- In5Sr (P6/mmm): r2SCAN R at λ = 450 nm 79 %, R at λ = 550 nm 82 %, R at λ = 633 nm 83 %, R at λ = 650 nm 83 %
- Cu5Mg (R32): r2SCAN R at λ = 450 nm 63 %, R at λ = 550 nm 69 %, R at λ = 633 nm 79 %, R at λ = 650 nm 81 %
- MgIn2Ga9 (P4/mmm): r2SCAN R at λ = 450 nm 89 %, R at λ = 550 nm 88 %, R at λ = 633 nm 87 %, R at λ = 650 nm 87 %
- Ga4ZnNi (P4/mcc): r2SCAN R at λ = 450 nm 71 %, R at λ = 550 nm 73 %, R at λ = 633 nm 75 %, R at λ = 650 nm 75 %
- Rh4Y3As4 (Immm): r2SCAN R at λ = 450 nm 46 %, R at λ = 550 nm 47 %, R at λ = 633 nm 46 %, R at λ = 650 nm 46 %
- Sc2Y2Ge2O (I4/mmm): r2SCAN R at λ = 450 nm 38 %, R at λ = 550 nm 47 %, R at λ = 633 nm 42 %, R at λ = 650 nm 41 %
- Sn4Ag2Sr3 (C2/m): r2SCAN R at λ = 450 nm 45 %, R at λ = 550 nm 48 %, R at λ = 633 nm 41 %, R at λ = 650 nm 41 %
- Zr2PTe (R3m): r2SCAN R at λ = 450 nm 37 %, R at λ = 550 nm 39 %, R at λ = 633 nm 44 %, R at λ = 650 nm 45 %
- InRh2Y (Fm-3m): r2SCAN R at λ = 450 nm 45 %, R at λ = 550 nm 49 %, R at λ = 633 nm 41 %, R at λ = 650 nm 42 %
- Ti5FeRh4 (P4/mmm): r2SCAN R at λ = 450 nm 49 %, R at λ = 550 nm 47 %, R at λ = 633 nm 52 %, R at λ = 650 nm 53 %
- Pd12La4P (I4mm): r2SCAN R at λ = 450 nm 49 %, R at λ = 550 nm 45 %, R at λ = 633 nm 44 %, R at λ = 650 nm 44 %
- PtBaP2 (P2/m): r2SCAN R at λ = 450 nm 39 %, R at λ = 550 nm 38 %, R at λ = 633 nm 45 %, R at λ = 650 nm 46 %
- SnPd2Hf2 (P4/mbm): r2SCAN R at λ = 450 nm 54 %, R at λ = 550 nm 57 %, R at λ = 633 nm 55 %, R at λ = 650 nm 55 %
- InAgPdMg (F-43m): r2SCAN R at λ = 450 nm 44 %, R at λ = 550 nm 20 %, R at λ = 633 nm 88 %, R at λ = 650 nm 91 %
- Al5Rh2Hf (I4/mmm): r2SCAN R at λ = 450 nm 53 %, R at λ = 550 nm 49 %, R at λ = 633 nm 52 %, R at λ = 650 nm 52 %
- Y3Rh4In7 (C2/m): r2SCAN R at λ = 450 nm 50 %, R at λ = 550 nm 59 %, R at λ = 633 nm 60 %, R at λ = 650 nm 60 %
- ZnCuNiMg (F-43m): r2SCAN R at λ = 450 nm 50 %, R at λ = 550 nm 50 %, R at λ = 633 nm 55 %, R at λ = 650 nm 60 %
- ReTi2B2 (P4/mbm): r2SCAN R at λ = 450 nm 50 %, R at λ = 550 nm 46 %, R at λ = 633 nm 51 %, R at λ = 650 nm 51 %
- Heusler Pd2MnSb (Fm-3m): r2SCAN R at λ = 450 nm 45 %, R at λ = 550 nm 48 %, R at λ = 633 nm 44 %, R at λ = 650 nm 45 %
- NiSi2P3 (Imm2): r2SCAN R at λ = 450 nm 47 %, R at λ = 550 nm 42 %, R at λ = 633 nm 38 %, R at λ = 650 nm 36 %
- In5CoCe (P4/mmm): r2SCAN R at λ = 450 nm 57 %, R at λ = 550 nm 60 %, R at λ = 633 nm 60 %, R at λ = 650 nm 60 %
- SnInIr (F-43m): r2SCAN R at λ = 450 nm 41 %, R at λ = 550 nm 43 %, R at λ = 633 nm 41 %, R at λ = 650 nm 44 %
- La2AsTe (P4/mmm): r2SCAN+rVV10 R at λ = 450 nm 29 %, R at λ = 550 nm 29 %, R at λ = 633 nm 26 %, R at λ = 650 nm 25 %
- ZnPdLaGe2 (I-4m2): r2SCAN R at λ = 450 nm 52 %, R at λ = 550 nm 49 %, R at λ = 633 nm 48 %, R at λ = 650 nm 49 %